Al2 Fe3 Ga1 [P4/mmm] was studied in GGA-PBEsol, where its DOS near E$_{F}$ (about ±0.2 eV) equals 1.086 states/eV per atom, its spin polarization near E$_{F}$ equals -70.93 %, its isotropic shear modulus μ (Hill approximation) equals 103.8 GPa, its aggregate Young's modulus Y (VRH) equals 263.9 GPa, its second-order elastic constant C$_{11}$ equals 272.4 GPa and its second-order elastic constant C$_{12}$ equals 151.5 GPa.
Within HSE, orthorhombic PtSi [Pnma] (+3% biaxial strain in the (100) plane) is found to have a DOS near E$_{F}$ (about ±0.2 eV) of 0.189 states/eV per atom, a strain energy per atom of 26.29 meV atom⁻¹ and a direction-averaged in-plane stress σ$_{ip}$ (positive for tension) of 9.158 GPa.
Within v2-sregTM, Mo2RuRh3Si2 [I4mm] (-0.8% uniaxial strain along [110]) is found to have a DOS near E$_{F}$ (about ±0.2 eV) of 0.468 states/eV per atom.
Al1 Sc2 Zn1 [P4/mmm] (+3% equibiaxial strain in (110)) was studied in HSEsol, where its DOS near E$_{F}$ (about ±0.2 eV) equals 0.427 states/eV per atom, its Fermi-surface average of v$_{F}$ equals 4.644 10⁵ m/s, its strain energy per atom equals 19.79 meV atom⁻¹ and its direction-averaged in-plane stress σ$_{ip}$ (positive for tension) equals 5.280 GPa.